Calculated properties

When Ga3Al5PAs7 (No. 160) is calculated with PBEsol, the CBM effective mass is 0.08 m₀.

When MnPt6Ni5 (No. 71) is calculated with PBEsol+DMFT, the calculated electronic band gap is 0.0 eV.

When Ni9AuSn2 (No. 123) is calculated with LDA (remark: doubtful: the smearing may have much effect on the result), the net magnetic moment μ is 0.1 Bohr magnetons per atom.

We ran LDA on TiVMo2O6 (No. 146) (remark: doubtful) and found that its net magnetic moment μ is 0.1 Bohr magnetons per atom.